DFT results

hexagonal KZrCl₃ in P6₃/mmc, no. 194 by r²SCAN (remark: doubtful) → electronic density of states near the Fermi level (within about 0.2 eV) 0.394 states/eV per atom
Ti2TaRu3 in Cmmm by GGA-PBEsol → electronic density of states near the Fermi level (within about 0.2 eV) 0.634 states/eV per atom
MnFe2Al in P4/mmm by r²SCAN → electronic density of states near the Fermi level (within about 0.2 eV) 0.588 states/eV per atom, Fermi velocity averaged over the Fermi surface 2.652 10⁵ m/s, spin polarisation of the electronic states near the Fermi level -67.76 %, highest spin moment of any atom 3.164 μ_B
rhombohedral CoNi₂Pd₃ in R32, no. 155 by rev-vdW-DF2 → electronic density of states near the Fermi level (within about 0.2 eV) 1.454 states/eV per atom, spin polarisation of the electronic states near the Fermi level -78.33 %, highest spin moment of any atom 1.990 μ_B